First-principles data

hafnium nitride (HfN) (space group Fm-3m), in shear on (110) along [1-10], other stresses relaxed by r2SCAN (remark: past the first instability in r2SCAN) -> stiffness of the softest long-wavelength acoustic wave (at 10.5% shear strain) 74.0 GPa, stiffness of the softest long-wavelength acoustic wave (at 14% shear strain) 33.3 GPa